First-principles data

| formula | symmetry | case | theory | result |
|---|---|---|---|---|
| TiNbInC | P-6m2 | (11-20) surface, 4.7 Å film | GGA-PBE | surface energy 2.08 J/m^2 |
| GeTe3S | Cm | - | DFT-LDA | theoretical band gap E_g 0.00 eV |